Calculated properties

According to r²SCAN, N1 Si1 Ti2 [R-3m] (ε<sub>biax</sub> = +2.25% in the (11-20) plane, all other strains zero) has an electronic DOS in a window of about ±0.2 eV centered on the Fermi energy of 0.668 states/eV per atom, a Fermi velocity averaged over the Fermi surface of 4.000 10⁵ m/s, a strain-induced change in total energy of 15.54 meV/atom and an average in-plane stress (tensile positive) of 8.536 GPa.
At the PBE level, a free-standing 2D crystal of Br2 Cl1 Ni2 P1 (+3% in-plane uniaxial strain perpendicular to the shortest lattice vector) shows an electronic DOS in a window of about ±0.2 eV centered on the Fermi energy of 0.392 states/eV per atom, a spin polarization near the Fermi level of 9.39 % and a maximum atom-resolved spin moment of 0.808 μ_B.
At the r²SCAN level, zinc-blende iron mononitride (uniaxial [110] strain of +1.6%, laterally clamped) shows an electronic DOS in a window of about ±0.2 eV centered on the Fermi energy of 0.547 states/eV per atom and a Fermi velocity averaged over the Fermi surface of 4.088 10⁵ m/s.
At the PBE+SOC level, Pd2 Se1 Te1 [P-6m2] (ε<sub>biax</sub> = +2% in the (0001) plane, all other strains zero) shows an electronic DOS in a window of about ±0.2 eV centered on the Fermi energy of 0.590 states/eV per atom.
At the r²SCAN level, Cu2 Pb1 Sn1 Te5 [P3m1] shows an electronic DOS in a window of about ±0.2 eV centered on the Fermi energy of 0.544 states/eV per atom.
At the PBEsol level, Mo3 W1 [Cmmm] (-1.5% strain applied along the [010] axis) shows an electronic DOS in a window of about ±0.2 eV centered on the Fermi energy of 0.605 states/eV per atom, a Fermi velocity averaged over the Fermi surface of 7.234 10⁵ m/s and a uniaxial stress (tension positive) of -4.649 GPa.
At the PBE level, Zr3NbC4 [R-3m] (+0.5% biaxial strain in the (0001) plane) shows an electronic DOS in a window of about ±0.2 eV centered on the Fermi energy of 0.273 states/eV per atom, a strain-induced change in total energy of 0.930 meV/atom and an average in-plane stress (tensile positive) of 2.517 GPa.
At the WC level, TaMoW2 [Pmmm] shows an electronic DOS in a window of about ±0.2 eV centered on the Fermi energy of 0.413 states/eV per atom and a Fermi velocity averaged over the Fermi surface of 7.506 10⁵ m/s.
At the PBE level, Nb1 O4 Ru1 [Cmmm] ([100]–[010] shear strain: +1.5%) shows an electronic DOS in a window of about ±0.2 eV centered on the Fermi energy of 0.568 states/eV per atom, a spin polarization near the Fermi level of -45.45 %, a maximum atom-resolved spin moment of 0.803 μ_B, a strain-induced change in total energy of 0.204 meV/atom and a shear stress τ of 0.391 GPa.
At the MS2 level, rock-salt VC [Fm-3m] (at 20 GPa) shows an electronic DOS in a window of about ±0.2 eV centered on the Fermi energy of 0.499 states/eV per atom and a Fermi velocity averaged over the Fermi surface of 5.162 10⁵ m/s.
At the PBEsol level, rutile-type ruthenium(IV) oxide shows an electronic DOS in a window of about ±0.2 eV centered on the Fermi energy of 0.573 states/eV per atom.
According to PBEsol, Al1 C1 Hf3 [Pm-3m] (keeping the Ti<sub>3</sub>AlC lattice) has an electronic DOS in a window of about ±0.2 eV centered on the Fermi energy of 0.331 states/eV per atom.
At the PBE level, Ga4 N1 [Pm-3m] (keeping the Fe<sub>4</sub>N lattice) shows an electronic DOS in a window of about ±0.2 eV centered on the Fermi energy of 0.344 states/eV per atom.
At the r²SCAN+rVV10 level, CsCl-type AuLu shows an electronic DOS in a window of about ±0.2 eV centered on the Fermi energy of 0.444 states/eV per atom and a Fermi velocity averaged over the Fermi surface of 8.062 10⁵ m/s.
At the LDA (VWN) level, Cd4 S3 Se1 [C2/m] shows an electronic DOS in a window of about ±0.2 eV centered on the Fermi energy of 0.112 states/eV per atom.
At the PBEsol level, N2 V1 Zr1 [R-3m] (keeping the ZrTiN<sub>2</sub> lattice) shows an electronic DOS in a window of about ±0.2 eV centered on the Fermi energy of 0.524 states/eV per atom and a Fermi velocity averaged over the Fermi surface of 4.435 10⁵ m/s.
According to PBE, C1 N1 Ti2 [Imm2] has an electronic DOS in a window of about ±0.2 eV centered on the Fermi energy of 0.661 states/eV per atom and a Fermi velocity averaged over the Fermi surface of 2.556 10⁵ m/s.
At the PBEsol level, bcc palladium shows an electronic DOS in a window of about ±0.2 eV centered on the Fermi energy of 1.255 states/eV per atom, a Fermi velocity averaged over the Fermi surface of 4.883 10⁵ m/s and an energy relative to the face-centred cubic (fcc) structure of 56.15 meV/atom.
According to rSCAN, simple cubic bismuth has an electronic DOS in a window of about ±0.2 eV centered on the Fermi energy of 0.521 states/eV per atom and a Fermi velocity averaged over the Fermi surface of 17.62 10⁵ m/s.
At the RPBE level, Au1 Li2 Mg3 [P-3m1] (+0.75% equibiaxial strain in (10-10)) shows an electronic DOS in a window of about ±0.2 eV centered on the Fermi energy of 0.350 states/eV per atom, a strain-induced change in total energy of 0.697 meV/atom and an average in-plane stress (tensile positive) of 0.680 GPa.
At the PBE+D3(BJ) level, AuGaS2 [P3m1] (on the lattice of InGaS2) shows an electronic DOS in a window of about ±0.2 eV centered on the Fermi energy of 0.589 states/eV per atom.
At the PBEsol level, Co2 Fe1 Mn1 [P4/mmm] shows an electronic DOS in a window of about ±0.2 eV centered on the Fermi energy of 0.525 states/eV per atom, a Fermi velocity averaged over the Fermi surface of 3.544 10⁵ m/s, a spin polarization near the Fermi level of 43.91 % and a maximum atom-resolved spin moment of 2.862 μ_B.
At the r²SCAN level, nickel (Ni) (uniaxial [110] strain of -2.25%, laterally clamped) shows an electronic DOS in a window of about ±0.2 eV centered on the Fermi energy of 1.254 states/eV per atom, a Fermi velocity averaged over the Fermi surface of 3.500 10⁵ m/s, a spin polarization near the Fermi level of -77.20 % and a maximum atom-resolved spin moment of 0.708 μ_B. Experimentally, unstrained Ni (fcc, Fm-3m) has an ordered moment of 0.6 μB (for Ni, 0 K, neutron diffraction).
According to r²SCAN, ScTaH2 [Pmmm] has an electronic DOS in a window of about ±0.2 eV centered on the Fermi energy of 0.299 states/eV per atom.